With PBE+D3(BJ), we obtain for a sheet of ReWS4 in Pm (2 layers) a cleavage energy of 0.60 J/m2. Calculations on a two-dimensional crystal of ordered WS0.5Se1.5 in C2/m, No. 12 (2 layers) with PBE+D3(BJ) yield a cleavage energy of 0.58 J/m2. Calculations on a two-dimensional crystal of SnMoS2Se2 in Pm, No. 6 (2 layers) with PBE+D3(BJ) yield a cleavage energy of 0.50 J/m2. Calculations on a two-dimensional crystal of HfPtSe3Te in Pm, No. 6 (1 layer) with r2SCAN+D3(BJ) yield a cleavage energy of 0.41 J/m2. With PBE+D3(BJ), we obtain for a two-dimensional crystal of 3R-NbS2 in R3m, No. 160 (3 layers) a cleavage energy of 0.59 J/m2. With MACE-MPA-0+D3(BJ) (machine-learned potential), we obtain for a two-dimensional crystal of ordered InTe0.5Se0.5 in R3m, No. 160 (2 layers) a cleavage energy of 0.37 J/m2. Calculations on a two-dimensional crystal of CdI2-type HfS2 (2 layers) with SevenNet-0+D3(BJ) (machine-learned potential) yield a cleavage energy of 0.44 J/m2. With PBE+D3(BJ), we obtain for a two-dimensional crystal of TaVO5 in P2_1/m, No. 11 (2 layers) a cleavage energy of 0.42 J/m2. Calculations on a two-dimensional crystal of alpha-SnSe in Pnma, No. 62 (1 layer) with rVV10 yield a cleavage energy of 0.52 J/m2. Calculations on a sheet of WMoSe4 in Pmmn (2 layers) with MACE-MPA-0+D3(BJ) (machine-learned potential) yield a cleavage energy of 0.50 J/m2. With r2SCAN+rVV10, we obtain for a two-dimensional crystal of rhombohedral MoS2 (5 layers) a cleavage energy of 0.38 J/m2. With PET-OMAD-S+D3(BJ) (machine-learned potential), we obtain for a sheet of Bi2InSbTe6 in Pm (2 layers) a cleavage energy of 0.77 J/m2. Calculations on a two-dimensional crystal of HfTiN2Cl2 in Pmm2, No. 25 (1 layer) with PBE+D3(BJ) yield a cleavage energy of 0.27 J/m2. With rVV10, we obtain for a two-dimensional crystal of Hf3Zr2S9Se in Cm, No. 8 (1 layer) a cleavage energy of 0.36 J/m2. With optB88-vdW, we obtain for a two-dimensional crystal of PtS2 in P-3m1, No. 164 (1 layer) a cleavage energy of 0.42 J/m2. With PBE+D3(BJ), we obtain for a two-dimensional crystal of MoTe2 in P2_1/m, No. 11 (1 layer) a cleavage energy of 0.58 J/m2.